| Crystal | Space group | Case | Functional | Remark | Solute–vacancy binding energy (positive = attractive) [eV] |
|---|---|---|---|---|---|
| cubic OsAl | #221 | titanium diffusion via vacancies, starting from Ti on Os's site and a vacancy of Os, whose lowest pair has Ti moved to Al's site | RPBE on r2SCAN geometries | not checked against measurements; the host rearranges differently round the pair and the lone vacancy | 0.53 |
| cubic TiC | #225 | iridium diffusion via vacancies, on Ti's site, paired with a vacancy of Ti | RPBE on r2SCAN geometries | not checked against measurements | 0.83 |
| orthorhombic IrSi | #62 | rhodium diffusion via vacancies, on Ir's site, paired with a vacancy of Ir, axes b < a < c | RPBE on r2SCAN geometries | not checked against measurements | 0.01 |
| hexagonal NbB2 | #191 | osmium diffusion via vacancies, on Nb's site, paired with a vacancy of Nb | PBEsol on r2SCAN geometries | not checked against measurements | 0.10 |
| cubic RuSi | #221 | iron diffusion via vacancies, on Ru's site, paired with a vacancy of Ru | optB86b-vdW on r2SCAN geometries | not checked against measurements | 0.12 |
| hexagonal MoC | #187 | yttrium diffusion via vacancies, on Mo's site, paired with a vacancy of Mo | RPBE on r2SCAN geometries | not checked against measurements | 1.27 |
| orthorhombic TiSi2 | #70 | yttrium diffusion via vacancies, on Ti's site, paired with a vacancy of Ti, axes a < b < c | RPBE on r2SCAN geometries | not checked against measurements | 0.20 |
| TiTaN2 | I4_1/amd | vacancy-mediated migration of Ag, ordered-alloy cell, substitutional defect at N as a complex with a N monovacancy | optB86b-vdW on r2SCAN geometries | not checked against measurements | 0.63 |